{"compound": "a-HfO2/a-InGaZnO4 stack", "system": "In atom (bonded to 4 O at 2.03 to 2.17 Å; 2.6 Å into the amorphous InGaZnO4 from the interface) in a stack", "method": "HSE06 ΔSCF", "remark": "atoms' shifts narrowly missed their lab check; one small model of the interface", "core-level shift (CLS) of In 3d from its mean binding energy at interior sites of the amorphous InGaZnO4 [eV]": 0.16}
{"compound": "a-InGaO (In:Ga = 3:1)", "system": "In atom (neighbours O at 2.04, 2.09, 2.13, 2.19 and 2.37 Å; nearest metal In at 3.24 Å; 2.88 Å from the defect) at interstitial H (charge +1; as a hydroxyl; nearest metals In at 2.5 Å, In at 2.7 Å, In at 2.7 Å, In at 2.9 Å and In at 3.2 Å)", "method": "r2SCAN ΔSCF", "remark": "not checked against measurements; a learned potential made the glass; without the cell's charged background, about 0.2 eV higher per unit of positive charge", "core-electron binding energy shift ΔCEBE of In 3d from the In mean in the defect-free film [eV]": 0.29}